1. YScGa (#129), (100) surface plane, thickness t = 10.6 Å: r2SCAN surface energy per unit area 1.3 J/m²
2. Sr₂Ca₂In₂N (#141), (110) surface plane, thickness t = 3.6 Å: MACE-MPA-0 (machine-learned potential) surface energy per unit area 0.5 J/m²
3. CrAsTe (#29), (100) surface plane, thickness t = 9.4 Å: PET-OMat-S (machine-learned potential) surface energy per unit area 0.6 J/m²
4. TiMn₂Pt₃ (#65), (010) surface plane, thickness t = 11.8 Å: SevenNet-0 (machine-learned potential) (remark: not the ground state) surface energy per unit area 1.3 J/m²
5. Hf₄TaN₄ (#87), (001) surface plane, thickness t = 9.1 Å: r2SCAN surface energy per unit area 1.8 J/m²
6. SrCuGe (#198), (001) surface plane, thickness t = 12.9 Å: mBEEF (remark: doubtful: it includes the strain energy of another functional's geometry) surface energy per unit area 0.8 J/m²
7. La₂Y₃ (#166), (112̄0) surface plane, thickness t = 5.4 Å: PET-OMAD-S (machine-learned potential) surface energy per unit area 0.8 J/m²
8. LiYbCu₂P₂ (#164), (101̄0) surface plane, thickness t = 13.6 Å: SevenNet-0 (machine-learned potential) surface energy per unit area 1.3 J/m²
9. ordered In₀.₅Ga₀.₅As₀.₅Sb₀.₅ (#99), (110) surface plane, thickness t = 16.1 Å: HISS (remark: doubtful: it includes the strain energy of another functional's geometry) surface energy per unit area 0.2 J/m²
10. Sc4SbTe3 (I4/mmm), (100) surface, 8.7 Å film: LDA (remark: doubtful: it includes the strain energy of another functional's geometry) surface energy per unit area 0.6 J/m²
11. CaAlSi (#109), (100) surface plane, thickness t = 4.2 Å: SevenNet-0 (machine-learned potential) surface energy per unit area 0.8 J/m²
12. RhPd (#164), (101̄0) surface plane, thickness t = 9.4 Å: PET-OMat-S (machine-learned potential) surface energy per unit area 1.6 J/m²
13. Ti₂Si (#194), (101̄0) surface plane, thickness t = 7.6 Å: PET-MAD-S 1.6+D3(BJ) (machine-learned potential) surface energy per unit area 2.7 J/m²
14. AgIn₃ (#187), (112̄0) surface plane, thickness t = 4.8 Å: r²SCAN+D3(BJ) surface energy per unit area 0.6 J/m²
15. Y₃RhIn₂Al₃ (#189), (101̄0) surface plane, thickness t = 12.3 Å: optB88-vdW (remark: doubtful: it includes the strain energy of another functional's geometry) surface energy per unit area 1.2 J/m²
16. ScZrCoSi₂ (#12), (001) surface plane, thickness t = 8.2 Å: vdW-DF3-opt1 (remark: doubtful: it includes the strain energy of another functional's geometry) surface energy per unit area 2.3 J/m²
17. Au5Cu6Zn (Immm), (001) surface, 5.9 Å film: PET-OMAD-S (machine-learned potential) surface energy per unit area 1.4 J/m²
18. TaNbMoMn (P4mm), (110) surface, 13.2 Å film: PBEsol surface energy per unit area 2.9 J/m²
19. IrPTe (#29), (010) surface plane, thickness t = 6.1 Å: PBEsol surface energy per unit area 0.9 J/m²
20. Co₃PtNi₂ (#12), (110) surface plane, thickness t = 9.7 Å: N12 (remark: doubtful: it includes the strain energy of another functional's geometry) surface energy per unit area 2.6 J/m²
21. Mg4In5Ga (P-1), (100) surface, 10.2 Å film: HSE06 (remark: doubtful: it includes the strain energy of another functional's geometry) surface energy per unit area 0.6 J/m²
22. rubidium silver bismuth chloride (Rb₂AgBiCl₆) (#87), (100) surface plane, thickness t = 3.7 Å: r²SCAN+D3(BJ)-ATM surface energy per unit area 0.3 J/m²
23. ZrTiSi (I4/mmm), (001) surface, 14.7 Å film: PET-OMAD-S (machine-learned potential) surface energy per unit area 1.5 J/m²
24. LaMnRuP2 (I-4m2), (100) surface, 6.0 Å film: HSE06 (remark: doubtful: it includes the strain energy of another functional's geometry) surface energy per unit area 1.0 J/m²
25. RbCaCO₃F (#187), (112̄0) surface plane, thickness t = 5.1 Å: HSE12 (remark: doubtful: it includes the strain energy of another functional's geometry) surface energy per unit area 0.4 J/m²
26. ScFe6Ge6 (P6/mmm), (10-11) surface, 3.8 Å film: LDA+SOC (remark: not the ground state; doubtful: it includes the strain energy of another functional's geometry) surface energy per unit area 1.8 J/m²
27. GdLa2O3 (P-3m1), (10-10) surface, 9.2 Å film: SevenNet-l3i5 (machine-learned potential) surface energy per unit area 0.6 J/m²
28. KZn₄P₃ (#166), (112̄0) surface plane, thickness t = 8.0 Å: HSE06 surface energy per unit area 0.5 J/m²
29. Hg2Zn2S3Te (P3m1), (11-20) surface, 8.1 Å film: r²SCAN+D4 (remark: doubtful: it includes the strain energy of another functional's geometry) surface energy per unit area 0.2 J/m²
30. SnTe₅ (#10), (100) surface plane, thickness t = 21.9 Å: LDA (remark: doubtful: it includes the strain energy of another functional's geometry) surface energy per unit area 0.4 J/m²
31. TiTaO4 (P21/c), (010) surface, 9.4 Å film: PBEsol (remark: doubtful) surface energy per unit area 1.0 J/m²
32. CaLaSe₂ (#141), (001) surface plane, thickness t = 11.9 Å: HISS (remark: doubtful: it includes the strain energy of another functional's geometry) surface energy per unit area 0.5 J/m²